DFT results

δ-NbN(100) covered by SiO2(001) [I-42d] (distorted by relaxation) by r2SCAN+rVV10 (remark: an idealized interface; this method failed its lab check) -> inverse interface capacitance with relaxed ions 1.7 m²/F, added equivalent oxide thickness with relaxed ions 0.6 Å
HfN(100) covered by MgO(100) by r2SCAN+rVV10 (remark: an idealized interface; this method failed its lab check) -> inverse interface capacitance with relaxed ions -0.8 m²/F, added equivalent oxide thickness with relaxed ions -0.3 Å